First-principles data

Crystal; Case; Method; Remark; Principal ¹⁷O hyperfine value (smallest in size) [MHz]; Principal ¹⁷O hyperfine value (middle in size) [MHz]; Principal ¹⁷O hyperfine value (largest in size) [MHz]; Core-polarization part of the isotropic ¹⁷O hyperfine coupling [MHz]
alpha-quartz silicon dioxide; complex formed by substitutional As on the Si site and substitutional P on the Si site, charge +1, spin 1/2, about C1 symmetry, nucleus: O with 1 P at 1.53 Å and 1 Si at 1.66 Å, 4.32 Å from the atom with the most spin; HSE06; this charge is never the stable one; -5.07; -5.25; -15.3; 2.52